Compound; Symmetry; System; Theory; Remark; Result
Mg₃CdO₄; Pm3̄m; -0.5% biaxial strain in the (111) plane; r2SCAN; -; electron band mass 0.28 m₀
V₃Co₂NiSi₃; P3m1; -; LDA; doubtful: it includes the strain energy of another functional's geometry; E_f -0.29 eV/atom
W₄S₃Se₅; Cm; +0.75% biaxial strain in the (100) plane; PBE+D3(BJ); doubtful; electron band mass 0.49 m₀
TlGaSeTe; P3m1; -1.2% biaxial strain in the (0001) plane; PBE+D3(BJ); -; strain perpendicular to the (0001) plane 0.952 %
CdZnTe₂; R3m; -3.6% biaxial strain in the (0001) plane, other dimensions held; PET-OMat-S (machine-learned potential); -; "E(ε) − E(0) 25.57 meV/atom; mean biaxial stress (tension positive) -3.732 GPa"
CaMnF4; I4/mcm; -1.2% biaxial strain in the (001) plane; SevenNet-l3i5 (machine-learned potential); without LO-TO splitting; highest-frequency Γ mode without LO–TO splitting 407 1/cm
GeSiO₄; P2₁/c; -1% uniaxial strain along [001]; PBE; -; V/N 8.8 A^3/atom
HfTiC₂; P4/mmm; -; PBEsol; -; bulk modulus B 255 GPa
Au₂In; P6₃/mmc; at 5 GPa; PBE; -; near-Fermi-level density of states (DOS, window half-width ≈ 0.2 eV) 0.256 states/eV per atom
CdHgSTe; R3m; -; PBEsol; -; V/N 29.7 A^3/atom
SnPt₃S₄; Pmmm; -; LDA; -; V/N 19.7 A^3/atom
W₃Mo₃PtAg; Pmmm; -; EAM (force field); -; "Hill-averaged shear modulus GH 42.84 GPa; Young's modulus (Voigt–Reuss–Hill average) 118.1 GPa; ν (Hill average) 0.379; longitudinal wave speed cL in a polycrystal 3.982 km/s; transverse sound velocity vt of the polycrystalline aggregate 1.759 km/s; Debye temperature (elastic) 229.3 K"